Calculated properties

Sr2Au2Bi (Cmmm)
functional: PET-OMat-S (machine-learned potential)
remark: without LO-TO splitting
highest optical phonon frequency at Γ: 125 cm-1

Ir4Al (I4/m)
functional: optPBE-vdW
remark: without LO-TO splitting
highest optical phonon frequency at Γ: 265 cm-1

GeLi$_2$O$_4$Zn (Pmn2$_1$)
functional: DFT-PBEsol
remark: without LO-TO splitting
highest optical phonon frequency at Γ: 735 cm-1

AsAuTe (C2/m)
functional: PET-MAD-S 1.6 (machine-learned potential)
remark: without LO-TO splitting
highest optical phonon frequency at Γ: 195 cm-1

CuFrO (Cmcm)
functional: PET-MAD-S 1.6 (machine-learned potential)
remark: without LO-TO splitting
highest optical phonon frequency at Γ: 617 cm-1

Bi$_4$Pt$_3$Te$_2$ (P31m)
functional: DFT-PBEsol
remark: without LO-TO splitting
highest optical phonon frequency at Γ: 155 cm-1

Co$_2$GeNi$_2$Si$_3$ (Fmm2)
functional: DFT-PBEsol
remark: without LO-TO splitting
highest optical phonon frequency at Γ: 400 cm-1

NaHgPS4 (I-4)
functional: PET-OMat-S (machine-learned potential)
remark: without LO-TO splitting
highest optical phonon frequency at Γ: 515 cm-1

Pd$_7$Pt$_3$ (C2/m)
functional: EAM (force field)
remark: without LO-TO splitting
highest optical phonon frequency at Γ: 210 cm-1

AgPdSn$_2$ (P$\bar{3}$m1)
functional: DFT-PBEsol
remark: without LO-TO splitting
highest optical phonon frequency at Γ: 193 cm-1

Cu$_4$Ni$_3$ (C2/m)
functional: PET-OMat-S (machine-learned potential)
remark: without LO-TO splitting
highest optical phonon frequency at Γ: 278 cm-1

GeIr$_3$ (I4/mcm)
functional: PET-OMat-S (machine-learned potential)
remark: without LO-TO splitting
highest optical phonon frequency at Γ: 278 cm-1

GaO$_4$Ta (C2/m)
functional: MACE-MPA-0 (machine-learned potential)
remark: without LO-TO splitting
highest optical phonon frequency at Γ: 893 cm-1

NiRuSi$_2$Ta$_2$ (R3m)
functional: MACE-MPA-0 (machine-learned potential)
remark: without LO-TO splitting
highest optical phonon frequency at Γ: 320 cm-1

Mn$_3$PtRh$_2$ (P$\bar{3}$m1)
functional: DFT-r2SCAN
remark: without LO-TO splitting
highest optical phonon frequency at Γ: 244 cm-1

GeLa$_6$Se$_5$ (C2/m)
functional: PET-OMAD-S (machine-learned potential)
remark: without LO-TO splitting
highest optical phonon frequency at Γ: 162 cm-1